Simulation summary

Formula  Symmetry  Theory  Mean atomic volume [Å3/atom]
RbCsTe  F-43m, No. 216  PET-OMAD-S (machine-learned potential)  53